At the r²SCAN level, the lutetium lanthanum ruthenium silicide LuLaRu6Si4 [No. 191] (at 1.5 GPa) shows a volume of 16.1 Å³/atom.
At the PBEsol level, the cobalt palladium silicide Co3PdSi4 [No. 146] shows a formation energy of -0.59 eV atom⁻¹.
According to HSE06@PBE, Al6P5As [P3m1] (on the lattice of Ga6P5As) has a calculated E_g^dir of 2.753 eV.
According to PBEsol, Li3Sn2Bi2 [C2/m] has a volume of 23.2 Å³/atom.
According to PBEsol, rubidium hydroxide (RbOH) [No. 11] (-0.8% biaxial strain in the (001) plane) has a calculated E_g^dir of 2.898 eV.
According to LDA, ZrV2SSe5 [No. 156] (-3.6% biaxial strain in the (0001) plane, other dimensions held) has a net magnetization of 0.04 Bohr magnetons per atom.
According to PET-OMat-S (machine-learned potential), NaSr2SiI [No. 99] (remark: without LO-TO splitting) has a maximum zone-center phonon frequency (no LO-TO splitting) of 252 cm⁻¹.
At the PBEsol level, Sc3Y2N5 [Immm] shows a VRH shear modulus G of 143.4 GPa and a polycrystalline Young's modulus (Hill) of 344.4 GPa.